First-principles data

| formula | symmetry | functional | result |
|---|---|---|---|
| ScZr2Zn | I4/mmm | r2SCAN | quadrupole coupling size (Zn) 6.58 MHz; highest NQR line (Zn) 1.97 MHz |
| trigonal Cs₂KAt₃ | P3̄m1 | r2SCAN shifted to the HSE06 gap with spin–orbit coupling | refractive index at 589 nm (across c) 1.89; refractive index at 589 nm (along c) 1.90 |
| rhombohedral Ca₃VBr₈ | R3̄m | r2SCAN+U+rVV10 | electron density of states mass 2.2 m_e; effective density of conduction states at 300 K 8.4e+19 per cm³; distance to the next conduction band of its spin 0.10 eV; hole mass 16 m_e; hole density of states mass 8.7 m_e; effective density of valence states at 300 K 6.5e+20 per cm³ |
| rhombohedral Rb₃Ho₃HfS₈ | R3̄m | r2SCAN+rVV10 shifted to the HSE06 gap | refractive index at 589 nm (across c) 2.36; refractive index at 589 nm (along c) 2.19 |